| Compound | Space group | Case | Theory | Remark | Result |
|---|---|---|---|---|---|
| rhombohedral Sn2Zn2C3 | R3m | - | PET-OMat-S (machine-learned potential) | - | volume 15 Å³/atom |
| monoclinic VScAs2Br2 | Pm | +1.5% [010] uniaxial strain | PBE+D3(BJ) | doubtful | electron effective mass 1.64 m_e |
| monoclinic SnCoCu2S4 | C2 | - | PBEsol | - | magnetic moment 0.0 μB/atom |
| wurtzite InSb | P63mc | +0.8% [1-100] uniaxial strain | PBE+D3 | - | lowest optical phonon at the zone centre (negative if imaginary) 22.58 cm⁻¹ |